DFT results

| formula | symmetry | method | superconducting temperature at other mu star without 4f moments (0.10) [K] | superconducting temperature at other mu star without 4f moments (0.16) [K] |
|---|---|---|---|---|
| PrAgSb2 (praseodymium silver antimonide) | P4/nmm | r²SCAN | 0.12 | 0.00 |
| intermetallic SmCuPb | P63mc | r²SCAN | 0.00 | 0.00 |
| L21 Ag2InNd | - | r²SCAN | 0.48 | 0.10 |
| intermetallic Pr3Cu4Sn4 | Immm | r²SCAN | 0.00 | 0.00 |
| intermetallic DyCu2In | Fm-3m | r²SCAN | 0.15 | 0.00 |
| intermetallic TmPtAl | Pnma | r²SCAN | 0.19 | 0.00 |
| PrRuGe (praseodymium ruthenium germanide) | P4/nmm | r²SCAN | 1.7 | 0.50 |
| NdNiC2 | Amm2 | r²SCAN | 7.6 | 3.4 |
| intermetallic DyPtGa | Pnma | r²SCAN | 1.4 | 0.48 |
| NaCl-type ErP | - | r²SCAN | 0.00 | 0.00 |
| B2C2Pr | P4/mbm | r²SCAN | 2.1 | 0.38 |
| TbAl2Si2 (terbium aluminum silicide) | P-3m1 | r²SCAN | 0.00 | 0.00 |